Q: What does BEEF-vdW give for Au4Sn3Sb (space group I4/mmm)?
A: The theoretical energy gap is 0.0 eV.

Task: estimate the DFT-HSE06 result for SnK2As2 (space group Ibam, #72) (-0.8% uniaxial strain along [010]).
Answer: theoretical energy gap 1.6 eV

Task: estimate the DFT-HSE06 result for NpAsTe (space group P4/nmm, #129) (+3% uniaxial strain along [001], other dimensions held).
Answer: theoretical energy gap 0.0 eV

Q: What does evGW0@r2SCAN give for CSe2 (space group P42/mnm) (at 0.5 GPa, started as P42/mnm)?
A: The theoretical energy gap is 4.6 eV.

Q: What does DFT-HSE06 give for NbAsO5 (space group P4/nmm, #129)?
A: The theoretical energy gap is 5.1 eV.

Task: estimate the DFT-HSE06 result for Ca4PSe2Cl (space group I4/mmm, #139).
Answer: theoretical energy gap 2.5 eV

Q: What does DFT-PBEsol give for RuCoIr2Si2 (space group P3m1, #156)?
A: The theoretical energy gap is 0.0 eV.

Task: estimate the WC result for LaInH6 (space group R-3m) (on the lattice of LaRhH6).
Answer: theoretical energy gap 0.0 eV

Q: What does vdW-DF-cx give for CrRu3 (space group Pm-3m) (+2.4% uniaxial strain along [001])?
A: The theoretical energy gap is 0.0 eV.

Task: estimate the DFT-HSE06 result for Y2S2Se (space group Immm) (on the lattice of Bi2S2Se).
Answer: theoretical energy gap 3.0 eV

Task: estimate the DFT-HSE06 result for IrVCaGe2 (space group I-4m2, #119).
Answer: theoretical energy gap 0.0 eV

Q: What does DD-r2SCANH give for Ta2SrBa3O9 (space group P6_3/m, #176)?
A: The theoretical energy gap is 6.9 eV.

Task: estimate the DFT-PBEsol result for AlTi3N2 MAX phase.
Answer: theoretical energy gap 0.0 eV

Task: estimate the DFT-HSE06 result for BaSn7P10 (space group P1).
Answer: theoretical energy gap 1.6 eV

Q: What does DFT-HSE06 give for Pd2Si5GeP4 (space group P1, #1) (-3% uniaxial strain along [010])?
A: The theoretical energy gap is 0.5 eV.

Q: What does DFT-PBEsol give for Ti3C2Si (space group P6_3/mmc, #194) (+2.25% shear strain between [11-20] and [0001])?
A: The theoretical energy gap is 0.0 eV.
Measurements on unstrained Ti3C2Si (P63/mmc) find a band gap of 0 eV (a metal, no gap).